First-principles data

HSE06 gives P substituting for Ru in layered perovskite Sr2RuO4 in I4/mmm (1 in 5) (remark: doubtful: the average over energy may be far from the value at the Fermi level itself, and can even change the other way) a density of electronic states g(E) within roughly 0.4 eV on either side of the Fermi level of 0.151 states/eV per atom. r²SCAN gives a palladium-on-platinum substitution (Pd_Pt) (site 2 of 3) in Pt₅Cu₃ in R3̄m (20% Pd) a density of electronic states g(E) within roughly 0.4 eV on either side of the Fermi level of 0.668 states/eV per atom. r²SCAN+SOC gives Sn₃Si₁₁C₂ in P3m1 a density of electronic states g(E) within roughly 0.4 eV on either side of the Fermi level of 0.114 states/eV per atom. TM predicts that an arsenic-on-bismuth substitution (As_Bi) in InBi in P4/nmm (1 in 16) has a density of electronic states g(E) within roughly 0.4 eV on either side of the Fermi level of 0.339 states/eV per atom. vdW-DF-C09 predicts that an oxygen-on-nitrogen substitution (O_N) (site 2 of 2) in Sc₅ZrN₆ in C2/m (1 in 18) has a density of electronic states g(E) within roughly 0.4 eV on either side of the Fermi level of 0.164 states/eV per atom. HSE06 gives a sulfur-on-selenium substitution (S_Se) in Y₃Se₂ in P3̄m1 (1 in 14) a density of electronic states g(E) within roughly 0.4 eV on either side of the Fermi level of 0.580 states/eV per atom. LDA gives neutral antisite gallium on the tin sublattice (Ga_Sn) (site 2 of 3) in Sr₂Mg₃GaSn₄ in P4̄m2 (30-atom cell) (remark: doubtful) a density of electronic states g(E) within roughly 0.4 eV on either side of the Fermi level of 0.334 states/eV per atom. HSE06 gives neutral antisite copper on the germanium sublattice (Cu_Ge) in Au₈CuGe₂ in C2/m (33-atom cell) a density of electronic states g(E) within roughly 0.4 eV on either side of the Fermi level of 0.237 states/eV per atom. HSE06 gives Mg substituting for Sn in PtCuZn3Sn2 in P63/mmc (1 in 12) a density of electronic states g(E) within roughly 0.4 eV on either side of the Fermi level of 0.215 states/eV per atom. PBEsol gives Co substituting for Ir in Y3Ir2Pd in Cmmm (12.5% Co) a density of electronic states g(E) within roughly 0.4 eV on either side of the Fermi level of 0.488 states/eV per atom, a spin polarisation near the Fermi level of -2.12 %, a total magnetic moment per cell of 0.506 μ_B and a largest single-site spin moment (m_max) of 0.682 μ_B. LAK gives Mg₅Pt₂ in P1̄ a density of electronic states g(E) within roughly 0.4 eV on either side of the Fermi level of 0.346 states/eV per atom. HSEsol predicts that Ca2PtNi3 in R-3m has a density of electronic states g(E) within roughly 0.4 eV on either side of the Fermi level of 0.434 states/eV per atom. PBEsol predicts that a neutral vacancy on the silver sublattice (V_Ag) (next to 8 Ag and 4 In) in Ag₁₂In₃Sn in Fmmm (32-atom cell) has a density of electronic states g(E) within roughly 0.4 eV on either side of the Fermi level of 0.328 states/eV per atom. r²SCAN predicts that TiNbSi₄ in C2/m has a density of electronic states g(E) within roughly 0.4 eV on either side of the Fermi level of 0.386 states/eV per atom. r²SCAN gives a gallium-on-indium substitution (Ga_In) in Mg₂Ag₃In in Cmmm (16.7% Ga) a density of electronic states g(E) within roughly 0.4 eV on either side of the Fermi level of 0.231 states/eV per atom. r²SCAN predicts that Y₄ScSiTe₅ in C2/m has a density of electronic states g(E) within roughly 0.4 eV on either side of the Fermi level of 0.254 states/eV per atom and an excess enthalpy over a mechanical mixture of C2/m Sc₅SiTe₅ and C2/m Y₅SiTe₅ of 22.44 meV atom⁻¹. r²SCAN+SOC gives η2-AlCu in C2/m a density of electronic states g(E) within roughly 0.4 eV on either side of the Fermi level of 0.196 states/eV per atom. PBEsol predicts that Ru₃Pd₄ in C2/m has a density of electronic states g(E) within roughly 0.4 eV on either side of the Fermi level of 1.204 states/eV per atom, a Hill shear modulus of 124.2 GPa, a VRH Young's modulus of 320.4 GPa, a highest Γ-point phonon frequency of the simulation cell of 237.9 cm^-1, a Hill-averaged Poisson ratio of 0.290 and a polycrystalline P-wave velocity of 5.832 km s⁻¹. PBEsol predicts that neutral antisite nickel on the copper sublattice (Ni_Cu) in SrNiCuSi in P6̄m2 (32-atom cell) has a density of electronic states g(E) within roughly 0.4 eV on either side of the Fermi level of 0.501 states/eV per atom. PBEsol gives Fe substituting for Rh in TaRhCu4 in F-43m (1 in 4) a density of electronic states g(E) within roughly 0.4 eV on either side of the Fermi level of 0.535 states/eV per atom, a spin polarisation near the Fermi level of -16.91 %, a total magnetic moment per cell of 0.823 μ_B and a largest single-site spin moment (m_max) of 1.770 μ_B. rev-vdW-DF2 gives a neutral hydrogen interstitial defect (Hᵢ) in Ca₂Pt₇CuP₃ in I4̄m2 (26-atom cell) a density of electronic states g(E) within roughly 0.4 eV on either side of the Fermi level of 0.443 states/eV per atom. HSE06 predicts that a tantalum-on-scandium substitution (Ta_Sc) in MgScRhIn₃ in Pmma (1 in 4) has a density of electronic states g(E) within roughly 0.4 eV on either side of the Fermi level of 0.282 states/eV per atom. r²SCAN+rVV10 predicts that a neutral vacancy on the sulfur sublattice (V_S) (site 8 of 8) in ZrWMo₂S₈ in P3m1 (36-atom cell) has a density of electronic states g(E) within roughly 0.4 eV on either side of the Fermi level of 0.191 states/eV per atom. PBEsol predicts that a palladium-on-iridium substitution (Pd_Ir) (site 3 of 4) in Hf₂ZrIr₉ in P4/mmm (2.78% Pd) has a density of electronic states g(E) within roughly 0.4 eV on either side of the Fermi level of 0.718 states/eV per atom.